formula; symmetry; system; theory; remark; mean atomic volume [Å3/atom]
In4Au; #139; -; PET-OMat-S (machine-learned potential); doubtful: it relaxed to a cell whose proportions differ from the given one's by over 8%; 25.4
ordered Ga0.5Al0.5P; #160; +3% uniaxial strain along [1-100]; PBE; -; 21.2